First-principles data

1. gas-phase silylation Cu(hfac)(vtms) + SiH4 → Cu(SiH3)(vtms) + Hhfac, Hhfac: hexafluoroacetylacetone (enol), hfac: hexafluoroacetylacetonate, vtms: vinyltrimethylsilane, SiC5H12: transition-state theory with Eckart tunneling on PBE0-D3(BJ)//ωB97X-D3(BJ) (remark: not checked against measurements) log10 of the rate constant in cm³ molecule⁻¹ s⁻¹ (100 °C, high-pressure limit) -29.8, log10 of the rate constant in cm³ molecule⁻¹ s⁻¹ (200 °C, high-pressure limit) -26.2, log10 of the rate constant in cm³ molecule⁻¹ s⁻¹ (300 °C, high-pressure limit) -23.8, log10 of the rate constant in cm³ molecule⁻¹ s⁻¹ (400 °C, high-pressure limit) -22.2
2. adsorbed PH3 on Cu(111): rev-vdW-DF2 (remark: this method missed its lab check) adsorption energy (negative if bound) -0.79 eV
3. CH2CHCHC* → CHCHCHC* + H* on Ir(211): harmonic transition-state theory on RPBE//rev-vdW-DF2 log10 of the forward rate constant in s⁻¹ (200 °C) 8.4, log10 of the forward rate constant in s⁻¹ (300 °C) 9.2, log10 of the forward rate constant in s⁻¹ (400 °C) 9.7, log10 of the backward rate constant in s⁻¹ (300 °C, per site at unit coverages) 6.1
4. amorphous SiO2 with 4.1 OH per nm², reaction [C6H4N3]* + HfCp(NMe2)3 → NMe2* + [C6H4N3]Hf(C5H5)(NMe2)2 (HfCp(NMe2)3 = (cyclopentadienyl)tris(dimethylamido)hafnium) at a full inhibitor layer of benzotriazole (bound by benzotriazole + OH* → C6H4N3* + H2O; 2.1 per nm²), less one molecule per cell,, 1.45 nm² cell: r2SCAN+rVV10 (remark: an unconfirmed saddle; one patch of a glass that a learned potential made; the reference layer relaxed to a lower form; the slab has a lower form) Bader charge of the reacting Si atom at the transition state 3.28 e, Bader charge of the reacting Hf atom at the transition state 2.39 e
5. β-silicon nitride, substitutional Zn on the Si site, charge -2, atom: N with 2 Si at 1.65 Å and 1 Zn at 1.93 Å, 1.9 Å from the defect: r2SCAN ΔSCF (remark: such values missed their lab check) core-level N 1s binding-energy shift (relative to the same site in the perfect crystal) -2.48 eV, core-level N 1s binding-energy shift (relative to the mean over N's sites in the perfect crystal) -2.38 eV, initial-state part of the N 1s shift (relative to the same site in the perfect crystal) -2.37 eV, final-state (screening) part of the N 1s shift (relative to the same site in the perfect crystal) -0.11 eV
6. amorphous Al2O3 with 7.2 OH/nm², butanoic acid adsorbed, surface cell area 1.11 nm²: rev-vdW-DF2//r2SCAN+rVV10 (remark: not checked against measurements; one patch of a glass that a learned potential made; the slab has a lower form) molecular adsorption energy (negative if bound) -1.40 eV
7. BiAlO3 crystallized in a perovskite lattice, fully relaxed, space group R3c, pseudocubic a ≤ b ≤ c, single-domain response at constant strain, 0 K: PBEsol (remark: not checked against measurements; the cell is polar, so this may be a frozen ferroelectric's response) static permittivity along a 53.7, static permittivity along b 53.9, static permittivity along c 53.9
8. low-density non-crystalline InGaZnO4 (mass density 5.53 g/cm³), Ga atom (bonded to 4 O; 2.26 Å from the defect) at interstitial H (charge -1; as a hydroxyl; nearest metals Ga at 2.3 Å, Zn at 2.4 Å, Zn at 2.7 Å, Ga at 2.8 Å and In at 2.9 Å): r2SCAN (remark: not checked against measurements; a learned potential made the glass; metals trap two of the electrons, and in HSE06 such forms are almost never as stable as charge +1; without the cell's charged background, about 0.2 eV higher per unit of positive charge; with the core hole its sign may differ) initial-state Ga 1s binding-energy shift (relative to its element's mean in the defect-free film) 0.04 eV, initial-state Ga 1s binding-energy shift (relative to the same atom without the defect) 0.23 eV
9. 2×1-reconstructed Si(001), otherwise H-terminated, reaction SiH3* → SiH* + H2(g) (elimination from an adsorbed fragment; the group's H leaves with one of its own H atoms) at the two atoms of one dimer (Si-SiH3 and Si-H), 2.36 nm² supercell: r2SCAN+rVV10 (remark: not checked against measurements) activation barrier 2.15 eV, reverse barrier (from the adsorbed products) 0.12 eV, overall barrier (largest rise from any state to a later one, desorption included) 2.15 eV
10. amorphous In-Ga-Zn-O (In:Ga:Zn = 5:1:6), O atom (bonded to 2 In and 1 Zn at 1.95 to 2.18 Å), non-defective cell, melt-quench realization 1: LAK on r2SCAN geometries (remark: such values missed their lab check; a learned potential made the glass) quadrupole coupling C_Q of ¹⁷O 4.99 MHz
11. gas-phase reaction Zn(GeH3)Cl → ZnCl + GeH3: a collision-limit estimate on r2SCAN-D4//PBE0-D3(BJ) (remark: not checked against measurements) log10 of an upper bound on the high-pressure rate constant in s⁻¹ (200 °C) -12.9, log10 of an upper bound on the high-pressure rate constant in s⁻¹ (300 °C) -7.6, log10 of an upper bound on the high-pressure rate constant in s⁻¹ (400 °C) -3.8
12. reaction Mo(CH2CHCH2)Cp(CO)2* → Mo(CH2CHCH2)(CO)2* + (Cp)* on Mo(110): harmonic transition-state theory on rev-vdW-DF2 (remark: this method missed its lab check on barriers; it probably has a faster way to split; DFT didn't follow the whole path) log10 of the forward rate constant in s⁻¹ (200 °C) -1.1, log10 of the forward rate constant in s⁻¹ (300 °C) 1.5, log10 of the forward rate constant in s⁻¹ (400 °C) 3.3, log10 of the backward rate constant in s⁻¹ (300 °C, per site at unit coverages) -4.2, log10 of the reaction probability per collision from the gas (300 °C) 0.0